First-principles data

Crystal  Symmetry  Case  Method  min. optical phonon freq. at Γ (imag. as negative) [1/cm]
tetragonal GeS₂ (germanium disulphide)  I4̄2d, no. 122  under biaxial strain of +1.2% in the (110) plane  HISS  99.51
tetragonal CaCo₂Si₂  I4/mmm, no. 139  +3% strain along the [110] axis, no transverse cell relaxation  HSE06  194.7